Calculated properties

Within MACE-MPA-0 (machine-learned potential), Al2Cu3Ni3 (R-3m) is found to have a lowest optical-branch frequency at the BZ center (negative for an imaginary mode) of 96.73 cm^-1.

Within TPSS, Nb2TaCO2 (Cm) (+1.5% [010] uniaxial strain) is found to have a density of states within about 0.2 eV of the Fermi energy of 0.534 states/eV per atom, an E_strained − E_unstrained of 2.426 meV per atom and an applied uniaxial stress (σ > 0 for tension) of 4.774 GPa.

Within DFT-PBE, AuNiSn2 (R3) is found to have an average volume per atom of 20 A^3/atom.

Al6CuRu5 (Cmmm) (-3.6% [001] uniaxial strain, lateral dimensions fixed) was studied in DFT-PBEsol, where its density of states within about 0.4 eV of the Fermi energy equals 0.483 states/eV per atom and its applied uniaxial stress (σ > 0 for tension) equals -13.20 GPa.

NbTiBa2O6 (P4/mmm) was studied in DFT-PBEsol, where its mass per unit volume equals 6.458 g cm⁻³, its mean distance to the closest neighbouring atom equals 2.184 Å, its lattice parameter along the a axis equals 5.702 Å, its c equals 4.044 Å and its average Ba-site bond length (12 nearest neighbors) equals 2.854 Å.

Hg2Sb2Te5 (P-3m1) (P-3m1 order with 43% unlike pairs) was studied in PET-MAD-S 1.6 (machine-learned potential), where its energy per atom referenced to the P-3m1-ordered phase with 29% unlike pairs equals 20.50 meV per atom.

As measured, La0.5Ca0.5MnO3 (alloy, Pnma) has an ordered moment of 2.02 μB (100 K, devitrified CE-type antiferromagnetic phase, same for Mn3+ and Mn4+, cooled in 7 T, warmed in 3 T, neutron diffraction). Within DFT-PBEsol, Mn2LaCaO6 (Fm-3m) is found to have a density of states within about 0.2 eV of the Fermi energy of 0.186 states/eV per atom and a maximum site-projected spin moment of 3.045 Bohr magnetons.

TiHfSr2O6 (P4/mmm) (+1.5% [100] uniaxial strain) was studied in CHGNet 0.3.0+D3(BJ) (machine-learned potential), where its E_strained − E_unstrained equals 1.868 meV per atom and its applied uniaxial stress (σ > 0 for tension) equals 3.084 GPa.